[PBEsol ΔSCF on r2SCAN+rVV10 geometries] clean (110) surface of NiAl, surface Ni atom (bonded to 6 Al and 4 Ni, and to C of the adsorbate; level with the adsorbate-free surface's top heavy atom; Ni-Al 2.47 to 2.56 Å, Ni-Ni 2.83 to 2.92 Å, Ni-adsorbate C 1.94 Å) beside reacted W(CO)6 (split into C5O5W (on Al and Ni) and CO (on Ni)), coverage 1.08 per nm² (remark: its lab check passed, but had no case like this; other products may be lower): binding energy of the Ni 2p3/2 photoemission line (zero at the Fermi level, calibrated using one measured line) = 853.18 eV, Ni 2p3/2 CLS relative to the substrate component = 0.30 eV
[PBEsol ΔSCF on r2SCAN+rVV10 geometries] clean (010) face of orthorhombic NiSi (Pnma, shortest axis b), surface Ni atom (bonded to 4 Si, and to Cl of the adsorbate; 0.1 Å above the adsorbate-free surface's top heavy atom) beside intact adsorbed Si2Cl6, coverage 0.89 per nm² (remark: its lab check passed, but had no case like this; the thin slab distorts; the surface is metastable, as it has a lower form; its calibration, in a metal, may not carry over; at best metastable, as a reacted form is lower): binding energy of the Ni 2p3/2 photoemission line (zero at the Fermi level, calibrated using one measured line) = 852.84 eV